Computed values

According to r2SCAN+rVV10, tetragonal BaMn2Sb2 (space group I4/mmm) (calculated at 300 K) has a lattice thermal conductivity of 2.7 W/(m K), an isotopically pure lattice thermal conductivity of 2.7 W/(m K), a lattice thermal conductivity in 100 nm grains of 1.9 W/(m K), a lattice thermal diffusivity of 1.8 mm²/s, an isochoric heat capacity of 1.45 MJ/(m³ K) and a heat capacity weighted anharmonic linewidth percent of frequency of 1.3.